Task: estimate the DFT-r2SCAN result for cubic Ti3SnC (Pm-3m, #221) (treated as non-magnetic).
Answer: ρ 6.02 g/cm3, cohesive energy per atom 5.63 eV per atom and D(E_F) 0.876 per eV per atom

Task: estimate the DFT-r2SCAN result for epsilon-Ag2V4O11 (C2/m).
Answer: ρ 4.86 g/cm3, formation energy ΔE_cp relative to the most competing phases 4 meV per atom and cohesive energy per atom 5.39 eV per atom

Task: estimate the DFT-r2SCAN result for orthorhombic Y4CdS2 (Cmcm, #63).
Answer: ρ 5.04 g/cm3, formation energy ΔE_cp relative to the most competing phases 0 meV per atom, cohesive energy per atom 4.79 eV per atom and D(E_F) 0.69 per eV per atom

Q: What does r²SCAN+rVV10 give for triclinic C5H4O2N4 (P-1, #2)?
A: The ρ is 1.62 g/cm3, the formation energy ΔE_cp relative to the most competing phases is 430 meV per atom and the cohesive energy per atom is 4.89 eV per atom.

Task: estimate the DFT-r2SCAN result for tetragonal Pd3Ag (I4/mmm, #139).
Answer: ρ 11.47 g/cm3, formation energy ΔE_cp relative to the most competing phases 14 meV per atom, cohesive energy per atom 3.82 eV per atom and D(E_F) 0.89 per eV per atom

Task: estimate the r²SCAN+rVV10 result for tetragonal Mg3MnTe4 (I-42m, #121).
Answer: ρ 4.03 g/cm3, formation energy ΔE_cp relative to the most competing phases 14 meV per atom and cohesive energy per atom 3.27 eV per atom

Task: estimate the DFT-r2SCAN result for tetragonal Bi2RuO6 (P4_2/mnm, #136).
Answer: ρ 8.20 g/cm3, formation energy ΔE_cp relative to the most competing phases 67 meV per atom, cohesive energy per atom 4.20 eV per atom and D(E_F) 0.21 per eV per atom

Q: What does DFT-HSE06 give for monoclinic Zn8PtSc15O32 (C2/m, #12)?
A: The ρ is 4.75 g/cm3 and the formation energy ΔE_cp relative to the most competing phases is 49 meV per atom.

Q: What does DFT-PBEsol give for tetragonal RuNb7Si8O32 (I-42m, #121)?
A: The ρ is 4.86 g/cm3, the formation energy ΔE_cp relative to the most competing phases is 211 meV per atom and the D(E_F) is 0.16 per eV per atom.

Q: What does r²SCAN+rVV10 give for BaGaAlS4 (Fddd)?
A: The ρ is 3.41 g/cm3, the formation energy ΔE_cp relative to the most competing phases is 0 meV per atom and the cohesive energy per atom is 4.62 eV per atom.

Q: What does DFT-r2SCAN give for AlAsO4 (I-4)?
A: The ρ is 2.82 g/cm3, the formation energy ΔE_cp relative to the most competing phases is 12 meV per atom and the cohesive energy per atom is 5.10 eV per atom.
When AlAsO4 (alarsite, P3121) is measured, the density is 3.32 g/cm³.

Q: What does r²SCAN+rVV10 give for monoclinic germanium monophosphide?
A: The ρ is 4.02 g/cm3, the formation energy ΔE_cp relative to the most competing phases is -13 meV per atom and the cohesive energy per atom is 3.82 eV per atom.
Measurements on GeP (tetragonal high-pressure phase (distorted NaCl), quenched, I4mm) find a density of 4.9 g/cm³ (X-ray density).